First-principles data

At the r2SCAN+rVV10 level, the reaction Cr(CO)6 → Cr(CO)5* + CO (neutral ligand's displacement) on hydroxylated α-Al2O3(0001), with 15.3 bridging OH per nm² (1.37 nm² cell) shows a new Cr-O bond length in the product of 2.30 Å.